Calculated properties

tetragonal Cs2BrF in P4/nmm, #129 by r²SCAN+rVV10 → calculated least direct gap 4.75 eV
tetragonal La2YP3 (lanthanum yttrium phosphide) in I4/mmm, #139 by r²SCAN+rVV10 → formation energy -1.80 eV/atom